Q: What does DFT (r2SCAN) give for Lu2MoO6 (#121) (remark: signs depend on the cell's orientation)?
A: The Pockels coefficient r63 is 0.63 pm/V and the Pockels coefficient r41 is -0.11 pm/V.

Q: What does r²SCAN+rVV10 and r²SCAN give for defect chalcopyrite CdGa2Te4?
A: The elastic stiffness C11 is 48.6 GPa, the elastic stiffness C12 is 20.9 GPa, the elastic stiffness C13 is 28.3 GPa, the elastic stiffness C33 is 49.3 GPa, the elastic stiffness C44 is 27.0 GPa and the elastic stiffness C66 is 22.5 GPa.